{"compound": "gaseous MnCl", "system": "name: manganese monochloride", "method": "binary-encounter-Bethe (BEB) theory on Hartree-Fock orbitals with an ωB97M-V threshold", "remark": "not checked against measurements; Hartree-Fock's electronic state may differ from DFT's", "peak total electron-impact ionization cross section [Å²]": 7.12, "electron energy at the peak of the ionization cross section [eV]": 64}
{"compound": "gaseous Y(vinyl)Cl2", "system": "name: dichloro(vinyl)yttrium", "method": "binary-encounter-Bethe (BEB) theory on Hartree-Fock orbitals with an ωB97M-V threshold", "remark": "not checked against measurements; Hartree-Fock's electronic state may differ from DFT's", "peak total electron-impact ionization cross section [Å²]": 15.0, "electron energy at the peak of the ionization cross section [eV]": 70}
{"compound": "gaseous Si(CF3)F", "system": "name: fluoro(trifluoromethyl)silicon", "method": "binary-encounter-Bethe (BEB) theory on Hartree-Fock orbitals with an ωB97M-V threshold", "remark": "not checked against measurements", "peak total electron-impact ionization cross section [Å²]": 7.76, "electron energy at the peak of the ionization cross section [eV]": 106}
{"compound": "gaseous COI2", "system": "name: diiodooxocarbon", "method": "binary-encounter-Bethe (BEB) theory on Hartree-Fock orbitals with an ωB97M-V threshold", "remark": "not checked against measurements", "peak total electron-impact ionization cross section [Å²]": 12.3, "electron energy at the peak of the ionization cross section [eV]": 63}
{"compound": "gaseous Ru(C2H4)(CO)", "system": "name: carbonyl(ethylene)ruthenium", "method": "binary-encounter-Bethe (BEB) theory on Hartree-Fock orbitals with an ωB97M-V threshold", "remark": "not checked against measurements; Hartree-Fock's electronic state may differ from DFT's; a ground state's spin is unsure", "peak total electron-impact ionization cross section [Å²]": 14.9, "electron energy at the peak of the ionization cross section [eV]": 76}
{"compound": "gaseous SiH(OH)", "system": "name: hydrido(hydroxo)silicon", "method": "binary-encounter-Bethe (BEB) theory on Hartree-Fock orbitals with an ωB97M-V threshold", "remark": "not checked against measurements", "peak total electron-impact ionization cross section [Å²]": 5.57, "electron energy at the peak of the ionization cross section [eV]": 67}
{"compound": "gaseous H2S", "system": "name: hydrogen sulfide", "method": "binary-encounter-Bethe (BEB) theory on Hartree-Fock orbitals with an ωB97M-V threshold", "peak total electron-impact ionization cross section [Å²]": 4.49}
{"compound": "gaseous PCl2(NHMe)", "system": "name: dichloro(methylamino)phosphine", "method": "binary-encounter-Bethe (BEB) theory on Hartree-Fock orbitals with an ωB97M-V threshold", "remark": "not checked against measurements", "peak total electron-impact ionization cross section [Å²]": 14.1, "electron energy at the peak of the ionization cross section [eV]": 72}
{"compound": "gaseous CH2SiMe3", "system": "name: trimethylsilylmethyl radical", "method": "binary-encounter-Bethe (BEB) theory on Hartree-Fock orbitals with an ωB97M-V threshold", "peak total electron-impact ionization cross section [Å²]": 14.6}
{"compound": "gaseous BH2(NMe2)", "system": "name: (dimethylamino)borane", "method": "binary-encounter-Bethe (BEB) theory on Hartree-Fock orbitals with an ωB97M-V threshold", "remark": "not checked against measurements", "peak total electron-impact ionization cross section [Å²]": 10.0, "electron energy at the peak of the ionization cross section [eV]": 76}
{"compound": "gaseous GaHFCl", "system": "name: chlorofluorohydridogallium", "method": "binary-encounter-Bethe (BEB) theory on Hartree-Fock orbitals with an ωB97M-V threshold", "remark": "not checked against measurements", "peak total electron-impact ionization cross section [Å²]": 6.83, "electron energy at the peak of the ionization cross section [eV]": 86}
{"compound": "gaseous As(SiH3)", "system": "name: (silyl)arsenic", "method": "binary-encounter-Bethe (BEB) theory on Hartree-Fock orbitals with an ωB97M-V threshold", "remark": "not checked against measurements", "peak total electron-impact ionization cross section [Å²]": 8.89, "electron energy at the peak of the ionization cross section [eV]": 54}
{"compound": "gaseous CoH(CO)3", "system": "name: tricarbonylhydridocobalt", "method": "binary-encounter-Bethe (BEB) theory on Hartree-Fock orbitals with an ωB97M-V threshold", "remark": "not checked against measurements; its ionization threshold is unsure; Hartree-Fock's electronic state may differ from DFT's", "peak total electron-impact ionization cross section [Å²]": 11.4, "electron energy at the peak of the ionization cross section [eV]": 102}
{"compound": "gaseous SiF(NH3)", "system": "name: amminefluorosilicon", "method": "binary-encounter-Bethe (BEB) theory on Hartree-Fock orbitals with an ωB97M-V threshold", "remark": "not checked against measurements", "peak total electron-impact ionization cross section [Å²]": 7.94, "electron energy at the peak of the ionization cross section [eV]": 66}
{"compound": "gaseous C5Me5", "system": "name: pentamethylcyclopentadienyl radical", "method": "binary-encounter-Bethe (BEB) theory on Hartree-Fock orbitals with an ωB97M-V threshold", "peak total electron-impact ionization cross section [Å²]": 23.9}
{"compound": "gaseous AsH2(NHMe)", "system": "name: (methylamino)arsine", "method": "binary-encounter-Bethe (BEB) theory on Hartree-Fock orbitals with an ωB97M-V threshold", "remark": "not checked against measurements", "peak total electron-impact ionization cross section [Å²]": 9.92, "electron energy at the peak of the ionization cross section [eV]": 68}